r²SCAN gives the strontium platinum germanide Sr2Pt2Ge (Fdd2, #43) a magnitude of C_Q(Ge) of 18.6 MHz and a highest-frequency Ge NQR line of 3.07 MHz.

r²SCAN gives NbV2W (P4/mmm) a magnitude of C_Q(V) of 0.725 MHz, a highest-frequency V NQR line of 0.155 MHz, a W-site V_zz of 1.31 ×10²¹ V/m² and a quadrupole asymmetry parameter for tungsten of 0.00.